First-principles data

According to r2SCAN with HSE06 band edges, a hydrogen interstitial in chalcopyrite BeSnP2 has a (-/+) transition level above the valence band of 1.16 eV and a (-/+) transition level below the conduction band of 0.49 eV.

At the r2SCAN with HSE06 band edges level, the sodium vacancy in monoclinic Na4Pt3TiO8 in C2/m, No. 12 (Wyckoff 4f, x = 0.25, y = 0.25, z = 0.5) (remark: further charges may be stable) shows a (-/0) acceptor level above the valence band of 0.55 eV and a (-/0) acceptor level below the conduction band of 1.61 eV.